ordered TaMo0.5W0.5N (space group P4mm, #99), SL with (m, n) = (1, 1); MS2; average DOS within approximately ±0.4 eV of the Fermi level 0.267 states/eV per atom
Ru-Cu-Al compound Ru2CuAl2 (space group I4mm, #107); r²SCAN+rVV10; average DOS within approximately ±0.4 eV of the Fermi level 0.836 states/eV per atom
Ag2In2SeSTe2 (space group R3m), 1 + 1 superlattice; MS-PBEl (remark: doubtful: it includes the strain energy of another functional's geometry); formation energy from the elements -0.23 eV per atom
CsBiS2 (space group R3m); PET-OMAD-S (machine-learned potential); formation energy from the elements -0.81 eV per atom
HgInGaS4 (mercury indium gallium sulfide) (space group I-4, #82), SL with (m, n) = (1, 1); DFT-PBEsol; calculated VBM–CBM gap 1.32 eV [measured: HgInGaS4 (phase not stated): band gap = 2.3 eV (hexagonal)]
Mo-Rh-Co compound Mo2RhCo (space group P4/mmm, #123); SevenNet-l3i5 (machine-learned potential); atomic volume 13.8 A^3/atom
W2B (space group I4/mcm); WC; average DOS within approximately ±0.4 eV of the Fermi level 0.547 states/eV per atom
Cu4TiGeSe3S3 (space group Cm, #8), SL with (m, n) = (1, 1); DFT-r2SCAN; formation energy from the elements -0.58 eV per atom
Mo-Ir-Co compound Mo2IrCo (space group I4/mmm, #139); PET-OMat-S (machine-learned potential); shear modulus (VRH average) 120.8 GPa; Young's modulus E in the Hill approximation 315.1 GPa; elastic constant C11 346.8 GPa; elastic constant C12 239.7 GPa; elastic constant C13 203.4 GPa; elastic constant C33 421.6 GPa
In2SeSH2 (space group Pm), 2 + 2 superlattice; rev-vdW-DF2; formation energy from the elements -0.34 eV per atom
quicklime (CaO); AM05; bulk modulus B 113 GPa [measured: bulk modulus = 112.5 GPa (rock salt, single crystal, 298 K, adiabatic, ultrasonic pulse)]
ordered InSe0.5S0.5 (space group P4/mmm, #123), SL with (m, n) = (1, 1); HSE12s; average DOS within approximately ±0.4 eV of the Fermi level 0.380 states/eV per atom
MnFeIr4Co2 (space group Pmmm), 1 + 1 superlattice; SevenNet-0 (machine-learned potential); atomic volume 12.7 A^3/atom
BaPbZn2Sb2F2 (space group P2_1/m, #11), SL with (m, n) = (2, 2); PET-MAD-S 1.6 (machine-learned potential); shear modulus (VRH average) 17.54 GPa; Young's modulus E in the Hill approximation 44.16 GPa; Voigt-Reuss-Hill Poisson ratio ν_VRH 0.259; longitudinal wave velocity of the polycrystalline aggregate 2.836 km s⁻¹; vt (polycrystal) 1.618 km s⁻¹; Debye temperature derived from elastic moduli 187.0 K
TlAgSe (thallium silver selenide) (space group P4/nmm, #129); rev-vdW-DF2; median optical excitation energy 2.316 eV
ordered Cd0.75Mg0.25Se (space group R3m, #160); BLYP (remark: doubtful: it includes the strain energy of another functional's geometry); formation energy from the elements -0.89 eV per atom